[RPBE//r²SCAN+rVV10] hydroxylated wurtzite ZnO(0001) (5.6 bridging OH/nm²) following adsorption of 5.5 HCl/nm², reaction HCl(g) → HCl(surface, split or whole), lateral cell area of 1.08 nm² (remark: not checked against measurements; a rebuilt layer, which a real surface needn't reach; the polar slab has an unscreened field): avg. reaction energy, zero to current coverage = -1.32 eV, avg. reaction energy, initial coverage 3.7 nm⁻², final coverage as stated = -0.83 eV
[PBEsol on r²SCAN geometries] hexagonal Cd (P6₃/mmc), slip by 1/3[1̄21̄0] on the (101̄1) plane (remark: not checked against measurements): γus (normal and lateral relaxation) = 312 mJ/m²
[r²SCAN + Landauer transport] Σ5 (001) coincidence-site-lattice twist boundary decorated with tantalum in body-centred cubic molybdenum, substitutional at Mo site, 1.01 solute atoms/nm² (remark: this method missed its lab check on pure metals' clean boundaries; may not be converged): excess specific resistance relative to the clean boundary = 0.010 fΩ m², resistance-area product = 1.13 fΩ m², average probability of electron reflection = 58.3 %, areal Landauer conductance = 0.5157 ×10¹⁵ S/m²
[harmonic transition-state theory on r²SCAN+rVV10//rev-vdW-DF2] the reaction Ru(chd)* → Ru(cyclo[CH2CHCHCHCHCH])* + H* on Al-terminated RuAl(100), chd: 1,3-cyclohexadiene (remark: the same calculation in rev-vdW-DF2 missed its lab check on barriers; the barrier may be too low, as DFT didn't follow the whole path): log10 k_fwd (s⁻¹) at 200 °C = 7.9, log10 k_fwd (s⁻¹) at 300 °C = 8.8, log10 k_fwd (s⁻¹) at 400 °C = 9.5, log10 of the backward rate constant in site⁻¹ s⁻¹ at 300 °C and unit coverages = 11.3
[r²SCAN+rVV10] otherwise clean silicon (001)-(2×1) surface, reaction PHC(CH3)3* → PC(CH3)3* + H* (decomposition of an adsorbed fragment; the group's H moves to a surface Si atom that is three or more bonds from its site, and its P atom bonds to a surface Si atom that is two bonds from its site) at the two atoms of one dimer (Si-PHC(CH3)3 and Si-H), 2.36 nm² slab cell: product-state bond length of the newly formed H–Si bond = 1.49 Å, product-state bond length of the newly formed P–Si bond = 2.40 Å
[harmonic transition-state theory on r²SCAN+rVV10//rev-vdW-DF2] reaction CH₂CC* + O* → CHCC* + OH* on the Co(0001) surface (remark: the same calculation in rev-vdW-DF2 missed its lab check on barriers): 200 °C forward rate constant per site at unit coverages, log10(k/s⁻¹) = 1.7, 300 °C forward rate constant per site at unit coverages, log10(k/s⁻¹) = 3.7, 400 °C forward rate constant per site at unit coverages, log10(k/s⁻¹) = 5.0, log10 of the backward rate constant in site⁻¹ s⁻¹ at 300 °C and unit coverages = 5.1
[DFT-LDA] Gd-substituted rutile TiO₂ with interstitial hydrogen (8-f.u. supercell, 1 Gd_Ti, 1 H_i), lowest-energy configuration found, relaxed to zero stress, space group P1, ideal rutile axes with a ≤ b, single domain at 0 K and constant strain (remark: the same calculation in r2SCAN+rVV10 missed its lab check; the cell is polar, so this may be a frozen ferroelectric's response; undoped rutile TiO2 comes out much too soft): dielectric constant along c between fields of ±1 MV/cm = 69.3, induced polarization at 1 MV/cm in the stiffer direction along the c axis = 5.92 μC/cm², stored energy density at 1 MV/cm along c (stiffer field polarity) = 2.93 J/cm³, ΔPc at 1 MV/cm (E ∥ c, softer sense) = 6.17 μC/cm², U_stored (E = 1 MV/cm, E ∥ c, softer polarity) = 3.10 J/cm³
[rev-vdW-DF2//r²SCAN+rVV10] CH₄ on fluorinated monoclinic HfO₂(001) with F_br at 7.6 nm⁻², 0.95 intact molecules per nm² (remark: not checked against measurements; one of several forms of this termination; the surface is metastable, as it has a lower form): adsorption energy (negative if bound) = -0.19 eV
[rev-vdW-DF2] AlH₂Cl* → AlHCl* + H* on Ru(0001) (remark: this method puts whole depositions too far uphill): reaction energy at infinite separation of the adsorbed species = -0.06 eV
[HSE06 on r²SCAN+rVV10 geometries] polar orthorhombic HfO₂ (space group Pca2_1) with 6.25% of the cations replaced by V and 3.12% of the anions replaced by N, fully relaxed, one Hf₃₀V₂O₆₂N₂ SQS, uniform shift-across (SA) switching path through Pbcm, O passing through the cation planes (remark: not checked against measurements): ΔEsw (switching barrier) = 181.1 meV per formula unit
[optB88-vdW//rev-vdW-DF2] CH₂NH(a) → CHNH(a) + H(a) on the Al-terminated (110) face of Al₃Ta (remark: not checked against measurements): reaction energy at infinite separation of the adsorbed species = 0.61 eV
[r2SCAN meta-GGA] RhSi (Pnma), Al on Rh's site: defect relaxation volume (192-site supercell) = 3.3 Å³, d_min(defect–Si) = 2.50 Å, displacement of the Al defect atom from its site center = 0.17 Å, Bader charge on the Al point-defect atom = 2.08 e
[ωB97M-V//r²SCAN+rVV10] AlN(0001), with NH2 on three in four of the top Al atoms and NH3 on the rest, reaction N-H* + hexyne → N-(hexyne·H)* (hexyne = 3-hexyne), 1.00 nm² cell (remark: not checked against measurements; the polar slab has an unscreened field): energy of the adsorbed products relative to the separated reactants, with surface annealing = -0.33 eV
[HSE06 hybrid DFT] interstitial O in amorphous In-Ga oxide (In:Ga = 3:1), at a site where it rests at charge 0 as a peroxide ion, with O bonded to In at 2.09 Å, In at 2.23 Å, and O bonded to In at 2.20 Å, In at 2.22 Å (remark: a learned potential made the glass; not checked against measurements, and a related check on crystals missed; a single hole may be bound too weakly; one site in one model): (0/−1) thermodynamic transition level below the conduction band edge = 0.08 eV, (−1/−2) thermodynamic transition level below the conduction band edge = 0.90 eV, (0/−1) thermodynamic transition level above the valence band edge = 2.13 eV, (−1/−2) thermodynamic transition level above the valence band edge = 1.31 eV
[PBE0-D3(BJ)] gaseous Nb(nPr)Cl4: Nb-C bond distance, center to ligand = 2.152 Å, minimum Nb-Cl distance from the central atom to a ligand = 2.262 Å, largest Nb-Cl separation between central Nb and a ligand Cl = 2.314 Å, q(Nb) of the central atom, IAO = 1.31 e, Q_Bader of the central Nb = 2.32 e
[r2SCAN meta-GGA] tetragonal (P42/nmc) ZrO2 with Ge on 6.25% of the cation sites, clamped to the polar phase's (001) plane at -2% biaxial strain, in its own lowest orientation, one quasi-random Zr30Ge2O64 cell (remark: the same calculation in r2SCAN+rVV10 missed its lab check): energy above the polar Pca2_1 film = -19.1 meV per formula unit
[r²SCAN+rVV10] zinc blende Ga0.75Sc0.25N with In on 16.7% of the cation sites, stress-free, one quasi-random Ga28Sc12In8N48 cell (remark: the same calculation in HSE06 missed its lab check): calculated energy gap (counting any defect levels) = 2.2 eV
[ωB97X-D3(BJ)] gaseous ScOF⁺, doublet, cation of: fluorooxoscandium: ZPE correction = 0.106 eV
[HSE06 on r²SCAN geometries] amorphous 2:1:1 indium-gallium-zinc oxide, O atom (bonded to 1 Ga and 3 Zn at 1.88 to 2.09 Å), defect-free, melt-quenched sample 3 (remark: such values missed their lab check; a learned potential made the glass): ¹⁷O quadrupolar coupling constant C_Q = 3.79 MHz
[r2SCAN meta-GGA] vacancy-compensated Cd-doped Hf₀.₅Zr₀.₅O₂ (monoclinic, P21/c) with 9.38% Cd on cation sites and 4.69% vacancies on O sites, zero stress, one Zr₁₅Hf₁₄Cd₃O₆₁ special quasirandom structure (SQS) (remark: not checked against measurements): shortest edge length of the pseudo-cubic unit cell = 5.165 Å, intermediate-length cell edge in the pseudocubic setting = 5.180 Å, long-axis lattice parameter of the pseudocubic cell = 5.322 Å
[PBE0-D3(BJ)//ωB97X-D3(BJ)] removal of one fluorine atom from an isolated InF(OH)₂ molecule to leave In(OH)₂ (remark: not checked against measurements): BDE at 0 K = 4.41 eV
[r²SCAN+rVV10] threefold-coordinated Ge with a dangling bond, bonded to two Ge and one Si, near the interface of SiO₂ on strain-relaxed Si₀.₂₅Ge₀.₇₅(001), 0.5 Å into the Si0.25Ge0.75 from interface 2, total charge 0, reaction: Ge• + H2O → Ge-OH + H (remark: one path at one site in one model; the released atom ends up bonded, not free; not checked against measurements): IS energy referenced to the separated reactants, neutral dangling bond and gas-phase H₂O = -0.40 eV, TS energy referenced to the separated reactants, neutral dangling bond and gas-phase H₂O = 1.00 eV, final-state energy relative to the isolated neutral dangling bond and gas-phase H₂O = 0.17 eV
[DD-r²SCAN] beta-Si₃N₄ (P6₃/m), silicon-site tin, lowest formation energy configuration for each q (remark: not checked against measurements): algebraically smallest eigenvalue of Pij, the elastic dipole tensor, in the 0 charge state (positive if the crystal expands) = 16.7 eV, P2 (q = 0), elastic dipole tensor eigenvalue with P1 ≤ P2 ≤ P3 (positive for expansion) = 19.9 eV, largest principal value of the elastic dipole tensor in charge state 0 (positive for lattice expansion) = 20.8 eV
[PBEsol on HSE06 geometries] quartz (SiO₂) (P3₂21), pair made of oxygen-site nitrogen and oxygen-site nitrogen, charge +1, spin 1/2, about C1 symmetry, nucleus: O with 2 Si at 1.60 to 1.62 Å, 2.74 Å from the atom with the most spin: isotropic hyperfine interaction with the oxygen-17 nucleus = -3.10 MHz, anisotropic part b of the ¹⁷O hyperfine interaction (A∥ = a_iso + 2b) = -4.73 MHz, e²qQ/h for ¹⁷O = -5.09 MHz, Voronoi atomic spin population ρ = 0.027 electrons
[DFT (PBEsol)] the Σ19 (116)[1-10] symmetric tilt grain boundary in CsCl-type IrAl (remark: not checked against measurements): grain boundary energy = 1.267 J/m^2
[r2SCAN meta-GGA] 2H-WSe₂, pair made of selenium-site nitrogen and selenium-site oxygen, 2H polytype, experimental lattice constants, charge state -1 (remark: such values missed their lab check, which had only other elements): initial-state EB(defective) − EB(pristine) for W 4f, averaged over 3 atoms 1.7 Å from the defect center = -0.14 eV, initial-state EB(defective) − EB(pristine) for Se 3d, averaged over 12 atoms 3.6 Å from the defect center = -0.41 eV
[HSE06 hybrid DFT] baddeleyite (ZrO₂), zirconium-site aluminum, charge 0, spin 1/2, about C1 symmetry, nucleus: O with 1 Al at 2.11 Å and 2 Zr at 2.32 to 2.34 Å, with the most spin (remark: a lower, rearranged state exists): isotropic hyperfine interaction with the oxygen-17 nucleus = -49.2 MHz, anisotropic part b of the ¹⁷O hyperfine interaction (A∥ = a_iso + 2b) = -130 MHz, e²qQ/h for ¹⁷O = -14.7 MHz, EFG asymmetry (Vxx − Vyy)/Vzz = 0.26, Voronoi atomic spin population ρ = 0.894 electrons, s-projected spin magnetization within the atom's PAW sphere = 0.013 electrons
[r2SCAN meta-GGA] amorphous InGaZnO₄ generated with a cooling rate of 270 K/ps, O atom (bonded to 3 In; 3.35 Å from the defect) at interstitial H (charge -1; as H on metal; nearest metals In at 1.7 Å, Zn at 3.0 Å, Ga at 3.2 Å, Zn at 3.4 Å and Zn at 3.5 Å) (remark: not checked against measurements; a learned potential made the glass; usually not the lowest form at this charge; without the cell's charged background, about 0.2 eV higher per unit of positive charge; with the core hole its sign may differ): O 1s XPS binding energy shift (initial-state approximation) referenced to the mean of all O sites in the defect-free film = -0.43 eV, O 1s binding energy shift without final-state effects, relative to the same atom in the absence of the defect = -0.17 eV
[r2SCAN meta-GGA] amorphous In-Zn oxide (In:Zn = 2:1), O atom (bonded to 3 In and 1 Zn at 2.10 to 2.23 Å), defect-free, quenched sample 2 (remark: such values missed their lab check; a learned potential made the glass): ¹⁷O quadrupolar coupling constant C_Q = 3.02 MHz, electric-field-gradient (EFG) asymmetry η = 0.56
[B2GP-PLYP-D3(BJ)//ωB97X-D3(BJ)] removal of one fluorine atom from an isolated TaF₅(PH₃) molecule to leave TaF₄(PH₃) (remark: not checked against measurements): BDE at 0 K = 6.22 eV
[optB86b-vdW on r²SCAN geometries] cubic ZrN (Fm3̄m), nitrogen-site manganese (remark: not checked against measurements): E_sol(Mn) vs. bulk Mn and N₂ = 7.23 eV
[HISS] V_N near the Si₃N₄/Al₀.₂₅Ga₀.₇₅N interface on the polar faces of Al₀.₂₅Ga₀.₇₅N, 4.0 Å inside the a-Si₃N₄ layer, measured from interface 2 with the N-face (0001̄) of Al₀.₂₅Ga₀.₇₅N, site bonded to 3 Si atoms (remark: one site in one model; not converged with the cell's size; the same calculation in HSE06 missed its lab check): effective correlation energy U for defect charge q = +2 = -1.04 eV